Simulation summary

formula	case	functional	remark	result
(110) facet of CoSi₂, Co/Si-terminated, with adsorbed NO	simulation cell of 1.21 nm² in the surface plane	r²SCAN+rVV10//rev-vdW-DF2	not checked against measurements; the surface itself rearranges	mean adsorption energy per adsorbate (negative if bound) (10.7 per nm²) -2.03 eV; mean adsorption energy per adsorbate (negative if bound) (11.5 per nm²) -1.86 eV
adsorbed layer of AlCl on Al-terminated RuAl(100)	simulation cell of 1.07 nm² in the surface plane	RPBE//rev-vdW-DF2	not checked against measurements	mean adsorption energy per adsorbate (negative if bound) (9.3 per nm²) -1.32 eV
adsorbed CH₂CHCHCH₂ on the (211) surface of rhodium	simulation cell of 1.07 nm² in the surface plane	rev-vdW-DF2	at best metastable in rev-vdW-DF2; a forced packing, past saturation	mean adsorption energy per adsorbate (negative if bound) (4.7 per nm²) -1.41 eV
Mo/N-terminated β-Mo₂N(001) with an adsorbed layer of NO	simulation cell of 1.08 nm² in the surface plane	rev-vdW-DF2	not checked against measurements; the surface itself rearranges	mean adsorption energy per adsorbate (negative if bound) (13.9 per nm²) -2.37 eV; mean adsorption energy per adsorbate (negative if bound) (14.8 per nm²) -2.20 eV; mean adsorption energy per adsorbate (negative if bound) (16.7 per nm²) -1.96 eV